DFT results

single hydrogen atom at an oxygen vacancy site in amorphous In-Ga-Mg oxide, cation ratio In:Ga:Mg = 1:1:1
functional: DD-PBE0
remark: a learned potential made the glass; not checked against measurements; leaves out levels buried in the valence band; some of its traps are shallow in r2SCAN, and may ionise in a larger cell
standard deviation over sites of the filled Kohn-Sham defect level (charge -1): 0.29 eV

one H sitting in an O vacancy of amorphous In-Sc oxide having In:Sc = 5:1
functional: HSE06 (relaxed in HSE06)
remark: a learned potential made the glass; not checked against measurements; leaves out levels buried in the valence band; some of its traps are shallow in r2SCAN, and may ionise in a larger cell
standard deviation over sites of the filled Kohn-Sham defect level (charge -1): 0.29 eV

an O vacancy in amorphous In-Si-Zn oxide (In:Si:Zn = 3:1:2)
functional: hybrid DFT (HSE06)
remark: a learned potential made the glass; probably too shallow; leaves out levels buried in the valence band; some of its traps are shallow in r2SCAN, and may ionise in a larger cell
standard deviation over sites of the filled Kohn-Sham defect level (charge 0): 0.37 eV

one H sitting in an O vacancy of amorphous In-Ta oxide having In:Ta = 5:1
functional: DD-PBE0
remark: a learned potential made the glass; not checked against measurements; leaves out levels buried in the valence band
standard deviation over sites of the filled Kohn-Sham defect level (charge -1): 0.21 eV

an O vacancy holding one H in amorphous In-Zn oxide (In:Zn = 1:5)
functional: hybrid DFT (HSE06)
remark: a learned potential made the glass; not checked against measurements; leaves out levels buried in the valence band; some of its traps are shallow in r2SCAN, and may ionise in a larger cell
standard deviation over sites of the filled Kohn-Sham defect level (charge -1): 0.41 eV